First-principles data

Calculations on Hf2CB in #166 with PBEsol yield a DOS within ~0.2 eV of EF of 0.382 states/eV per atom, an average Fermi velocity of 5.982 10⁵ m/s, a Drude ħω_p (rms average over x, y and z) of 5.662 eV, a Drude ħω_p (ab-plane component) of 6.197 eV, a Drude ħω_p (c-axis component) of 4.403 eV and a mean ρ0 × λ over crystal directions of 10.49 10⁻¹⁶ Ω m². With r2SCAN, we obtain for AlMo3 in #123 (remark: doubtful) a DOS within ~0.2 eV of EF of 0.782 states/eV per atom and an average Fermi velocity of 3.661 10⁵ m/s. Calculations on gamma-titanium monoaluminide (uniaxial [110] strain of +2%, laterally clamped) with r2SCAN yield a DOS within ~0.2 eV of EF of 0.801 states/eV per atom, an average Fermi velocity of 4.080 10⁵ m/s, a Drude ħω_p (rms average over x, y and z) of 4.954 eV, a mean ρ0 × λ over crystal directions of 9.114 10⁻¹⁶ Ω m², a strain energy Es of 3.920 meV atom⁻¹ and an axial stress under uniaxial loading (tensile positive) of 3.701 GPa. With WC, we obtain for Mo2RuCu in P4mm a DOS within ~0.2 eV of EF of 1.032 states/eV per atom and an average Fermi velocity of 2.499 10⁵ m/s.